Simulation summary

At the DFT (r2SCAN) level, orthorhombic Li₄Ag₂F₁₁ (No. 38) shows an average altermagnetic spin splitting of 0.000 eV, a maximum altermagnetic spin splitting of 0.00 eV and a current spin polarization along the optimal direction of 0.0 %.

According to r²SCAN+U, monoclinic iron monoxide (No. 12) has an average altermagnetic spin splitting of 0.000 eV, a maximum altermagnetic spin splitting of 0.00 eV and a current spin polarization along the optimal direction of 0.0 %.